Computed values

rubidium hafnium fluoride Rb2HfF6 (#164), (11-20) facet, d_slab = 6.1 Å
functional: N12-SX
ionization potential: 9.58 eV

In2PBi(110) slab (#122), d_slab = 8.9 Å
functional: WC
ionization potential: 4.64 eV

CsO2Cl(100) slab (#63), d_slab = 6.5 Å
functional: r²SCAN
ionization potential: 4.80 eV

lead tin sulfide Pb2SnS3, (100)-cut slab, roughly 8 Å in thickness, corresponding to a {110} face of the cubic parent
functional: vdW-DF-cx
ionization potential: 4.51 eV

intermetallic ScTaCo2Bi2(100) slab (#31), d_slab = 4.3 Å
functional: PBEsol
ionization potential: 4.06 eV

SbSeCl (#11), nanosheet, layer count 3
functional: HSE06+D3(BJ)
ionization potential: 6.41 eV

MgSbSe2Br(010) slab (#12), d_slab = 7.9 Å
functional: PBEsol
ionization potential: 5.74 eV

Rb2NaRhCl6 (P-3m1), (10-10) surface, 18.0 Å film
functional: HSE06
ionization potential: 6.52 eV